DFT results

According to r²SCAN, Sn2OBrF (Cmme, #67) has an enthalpy of formation of -1.51 eV per atom.

According to r²SCAN, intermetallic BaPtZn2 (R3m, #160) has a modulus of rigidity of 19.7 GPa, a modulus of elasticity of 53.3 GPa, a Poisson's ratio σ of 0.35, a calculated density of 7.95 g/cm3, a modulus of hydrostatic compression of 56.8 GPa and a universal anisotropic index of 1.8.

According to r2SCAN+rVV10, Na3Ba2EuBiSb2 (Amm2, #38) has a theoretical band gap E_g of 0.19 eV.

According to r²SCAN, NaEuPt2P2 (sodium europium platinum phosphide) (P63/mmc, #194) has a V_zz at the Na nucleus of -0.43 ×10²¹ V/m², an electric field gradient asymmetry η at the sodium nucleus of 0.00, a magnitude of C_Q(Na) of 1.08 MHz, a frequency of the uppermost Na NQR line of 0.541 MHz, a V_zz at the Eu nucleus of -2.49 ×10²¹ V/m² and an electric field gradient asymmetry η at the europium nucleus of 0.00.

According to r²SCAN, TlSr2IO6 (R3, #146) has an electron eff. mass (ab plane) of 1.2 m_0 and an electron effective mass along c of 0.98 m_0.

At the r2SCAN+rVV10 shifted to the HSE06 gap level, SrCd5Cl12 (strontium cadmium chloride) (C2/m, #12) shows a refractive index n (λ → ∞) of 1.81, an ε_∞ of 3.29, an index of refraction n for 589 nm light of 1.84, a birefringence Δn at long wavelengths of 0.039, a birefringence at 589 nm of 0.041 and an Abbe value of 38.

At the r2SCAN+rVV10 level, KLiThBr6 (potassium lithium thorium bromide) (P-31c, #163) shows a V_zz at the K nucleus of -0.134 ×10²¹ V/m², an electric field gradient asymmetry η at the potassium nucleus of 0.00, a magnitude of C_Q(K) of 0.196 MHz, a frequency of the uppermost K NQR line of 0.098 MHz, a V_zz at the Li nucleus of -0.011 ×10²¹ V/m² and an electric field gradient asymmetry η at the lithium nucleus of 0.00.

According to r2SCAN+rVV10, NiPdTaTe3 (nickel palladium tantalum telluride) (P21/m, #11) has a R(450 nm) of 42 %, a R(550 nm) of 41 %, a R(633 nm) of 40 % and a R(650 nm) of 40 %.